Computed values

Formula, Symmetry, Functional, Result
Zr3Ti2PtSn3, P63/mcm, r2SCAN, computed E_gap 0.00 eV
Sc7Cu2Te2, Imm2, r2SCAN, magnetic moment 0.16 μB/atom